Calculated properties

With PET-OMAD-S (machine-learned potential), we obtain for a Zn-on-Au substitution (ZnAu) in Au2 Nb1 (P6/mmm, #191) (site fraction 1/18) a substitution energy E$_{sub}$ of -0.11 eV. With rVV10, we obtain for a neutral Zr vacancy in HfZrSe3Te (P-3m1) (36-atom cell, from the pure elements) (remark: doubtful) a defect formation energy of 4.37 eV.